First-principles data

r²SCAN predicts that ZnPd3Sr3 (C2/m) has an electrons per atom (filled shells, Pd 4d) of 9.7, a band centre from the Fermi level (filled shells, Pd 4d) of -2.70 eV, an electrons per atom (filled shells, Zn 3d) of 10 and a band centre from the Fermi level (filled shells, Zn 3d) of -7.26 eV.